DFT results

MoTiN2(10-10) slab (P-3m1, trigonal), 9.8 Å film by r²SCAN → mean distance to the closest neighbouring atom 2.081 Å, height difference between the highest and lowest nuclei in the film 8.708 Å, shortest interatomic distance d_min 1.963 Å
Cu2Ag2Co3(11-20) slab (R3m, rhombohedral), 3.9 Å film by GGA-PBEsol → mean distance to the closest neighbouring atom 2.407 Å, height difference between the highest and lowest nuclei in the film 2.986 Å, shortest interatomic distance d_min 2.099 Å
In2Ni4Sr(100) slab (I4/mcm, tetragonal), 7.8 Å film by r²SCAN → mean distance to the closest neighbouring atom 2.545 Å, height difference between the highest and lowest nuclei in the film 6.749 Å, shortest interatomic distance d_min 2.363 Å
ZnSrBa2, slab cut parallel to the (110) plane, about 8 Å thick, with Rb for the outermost Ba by GGA-PBEsol → mean distance to the closest neighbouring atom 3.547 Å, z_max − z_min of the atomic positions 7.580 Å, dNN between a substituted site and the rest of the film 3.764 Å
ThCr2Si2-type Co2RbSe2(100) slab, 7.6 Å film by r²SCAN → mean distance to the closest neighbouring atom 2.596 Å, height difference between the highest and lowest nuclei in the film 6.410 Å, shortest interatomic distance d_min 2.329 Å
Bi2Sn2Au3(110) slab (C2/m, monoclinic), 8.1 Å film by r²SCAN → mean distance to the closest neighbouring atom 2.778 Å, height difference between the highest and lowest nuclei in the film 5.857 Å, shortest interatomic distance d_min 2.688 Å
aluminium oxide(100) slab (Cmc2_1, orthorhombic), 14.6 Å film by r²SCAN → mean distance to the closest neighbouring atom 1.712 Å, height difference between the highest and lowest nuclei in the film 13.46 Å, shortest interatomic distance d_min 1.679 Å
ScY3Mg2, slab cut parallel to the (101) plane, about 14 Å thick ({301} on the underlying tetragonal axes), with Li for the outermost Mg by GGA-PBEsol → mean distance to the closest neighbouring atom 3.230 Å, z_max − z_min of the atomic positions 12.64 Å, dNN between a substituted site and the rest of the film 3.290 Å